With r2SCAN+rVV10 shifted to the HSE06 gap, we obtain for DyNa2Te4Tm (No. 10) a refractive index at 589 nm normal to the ab plane of 2.73, a refractive index nb at 589 nm of 3.04 and a na(589 nm) of 3.04.
With r2SCAN, we obtain for Ge3Ir4La2Pd (No. 115) a La 5d orbital occupancy per atom of 2.1, a mean energy of the filled lanthanum 5d states measured from the Fermi level of -2.94 eV, a La 4f orbital occupancy per atom of 0.2, a mean energy of the filled lanthanum 4f states measured from the Fermi level of -2.03 eV, an Ir 5d orbital occupancy per atom of 8.1 and a mean energy of the filled iridium 5d states measured from the Fermi level of -2.87 eV.
Calculations on K2ZnI2Br2 (Ama2) with r2SCAN+rVV10 yield a K 3p orbital occupancy per atom of 6.0, a barycentre of the filled part of the K 3p band referenced to the valence band edge Ev of -12.35 eV, a Zn 3d orbital occupancy per atom of 10, a barycentre of the filled part of the Zn 3d band referenced to the valence band edge Ev of -5.54 eV, an I 5p orbital occupancy per atom of 5.6 and a barycentre of the filled part of the I 5p band referenced to the valence band edge Ev of -0.80 eV.
Calculations on CHfMgZr2 (No. 123) with r2SCAN yield a DOS at the Fermi level (SOC included) of 0.45 per eV per atom and a cohesive energy with SOC of 5.70 eV per atom.
Calculations on Ta4FeRu3 (I4/mmm) with r2SCAN yield an average volume of tantalum atoms by Bader partitioning of 13.9 Å³, an average volume of iron atoms by Bader partitioning of 13.2 Å³ and an average volume of ruthenium atoms by Bader partitioning of 18.3 Å³.
Calculations on manganese bismuth telluride (No. 166) with r2SCAN+rVV10 yield a magnitude of the Mn spin magnetic moment with spin-orbit coupling of 4.46 μB.
With r2SCAN, we obtain for Mn2Se6Tl3V (No. 12) a DOS at the Fermi level (SOC included) of 0.38 per eV per atom.
With r2SCAN, we obtain for CaRhIrSi2 (I-4m2) a Rh 4d orbital occupancy per atom of 8.5, a mean energy of the filled rhodium 4d states measured from the Fermi level of -3.39 eV, an Ir 5d orbital occupancy per atom of 8.2, a mean energy of the filled iridium 5d states measured from the Fermi level of -3.61 eV, a Si 3p orbital occupancy per atom of 3.0 and a mean energy of the filled silicon 3p states measured from the Fermi level of -4.08 eV.
With r2SCAN, we obtain for AsCSc2 (No. 194) an absorptive part of the interband relative permittivity at 0.5 eV of 1.3, an absorptive part of the interband relative permittivity at 0.75 eV of 2.9, an absorptive part of the interband relative permittivity at 1 eV of 6.3, an absorptive part of the interband relative permittivity at 1.25 eV of 16, an absorptive part of the interband relative permittivity at 1.5 eV of 14 and an absorptive part of the interband relative permittivity at 2 eV of 11.
Calculations on ordered Cs1.5Na0.5BeF4 (No. 164) with r2SCAN yield an average volume per atom of 17.1 Å^3/atom.
Calculations on Ge3La2PdZn4 (No. 115) with r2SCAN yield a real part of the relative permittivity at 633 nm of 5.4 and an imaginary dielectric function ε2(633 nm) of 25.
With r2SCAN+U, we obtain for F6InTl2V (No. 2) an average volume per atom of 17.9 Å^3/atom.
With r2SCAN, we obtain for Ba4Pd3 (No. 220) a free-carrier plasma frequency of 1.91 eV, a root-mean-square Fermi velocity of 3.69 ×10⁵ m/s and a product of electrical resistivity ρ and carrier mean free path λ of 54.6 ×10⁻¹⁶ Ω m².
Calculations on LaPt5Sb (No. 148) with HSE06 yield a calculated Eg of 0.00 eV.
Calculations on Sc2MgPd4Zn (R-3m) with r2SCAN yield a rigidity modulus of 26.5 GPa, an E of 74.1 GPa, a lateral contraction ratio ν of 0.40, a ρ_calc of 7.71 g/cm3, a bulk modulus of 122 GPa and a universal anisotropy index A^U of 3.0.
With r2SCAN, we obtain for Cu5Ni (No. 38) a free-carrier plasma frequency of 6.38 eV, a root-mean-square Fermi velocity of 6.34 ×10⁵ m/s, a product of electrical resistivity ρ and carrier mean free path λ of 8.13 ×10⁻¹⁶ Ω m², a minimum unscreened plasma frequency of 6.31 eV, a highest plasma frequency ωp in any direction of 6.46 eV and a resistivity scaling figure of merit ρλ for the best axis of 7.40 ×10⁻¹⁶ Ω m².
Calculations on CoCs2NbS4 (No. 2) with HSE06 yield a calculated Eg of 2.46 eV.
With r2SCAN, we obtain for Ba2GeRh2 (No. 15) a ΔEf of -0.50 eV per atom.
With r2SCAN+rVV10, we obtain for Rb2Zn2AsP (P-6m2) a ΔEf of -0.55 eV per atom.
With r2SCAN, we obtain for AlHf2Ru3 (No. 123) a DOS at the Fermi level (SOC included) of 0.34 per eV per atom and a cohesive energy with SOC of 6.49 eV per atom.
Calculations on BaO8ScV2 (No. 164) with r2SCAN yield a shortest V–O bond length of 1.66 Å, a shortest Sc–O bond length of 2.08 Å and a shortest Ba–O bond length of 2.83 Å.
Calculations on Cu2Ga2LaY (No. 164) with r2SCAN yield a free-carrier plasma frequency of 3.44 eV, a root-mean-square Fermi velocity of 4.07 ×10⁵ m/s, a product of electrical resistivity ρ and carrier mean free path λ of 18.4 ×10⁻¹⁶ Ω m², a minimum unscreened plasma frequency of 3.40 eV, a highest plasma frequency ωp in any direction of 3.46 eV and a resistivity scaling figure of merit ρλ for the best axis of 17.0 ×10⁻¹⁶ Ω m².
Calculations on AlCa2Ni6Si (No. 148) with r2SCAN yield an electric field gradient Vzz at Si of 4.76 ×10²¹ V/m² and a Si quadrupolar asymmetry parameter ηQ of 0.00.
Calculations on CoGe(BO3)2 (R-3) with r2SCAN+U shifted to the HSE06 gap yield a refractive index n (λ → ∞) of 1.82, an optical dielectric constant of 3.31, a refractive index at a wavelength of 589 nm of 1.84, a long-wavelength birefringence of 0.078, a birefringence at a wavelength of 589 nm of 0.081 and a V-number of 59.